DFT results

Compound	Case	Theory	Remark	Sc-Cl bond length within the adsorbate [Å]
ScCl3 adsorbed on Al/Sc-terminated Al3Sc(111) precovered with 8.6 CH3 per nm²	1.16 nm² cell	rev-vdW-DF2	the layer rearranges into a higher form than its reference, and a lower one may exist	2.35